First-principles data

r2SCAN, harmonic run on FeAlSi (Fdd2) finished: minimum optical phonon frequency at q = 0 (r2SCAN, imaginary given as negative) = 142 cm-1, max. phonon frequency at q = 0 (r2SCAN, without NAC) = 513 cm-1, min. cell-doubling phonon freq. (r2SCAN, imaginary as negative) = 90 cm-1, r²SCAN minimum phonon frequency (negative if imaginary, otherwise set to 0) = 0 cm-1, r²SCAN maximum phonon frequency ω_max = 513 cm-1, r2SCAN phonon frequency averaged over all modes = 280 cm-1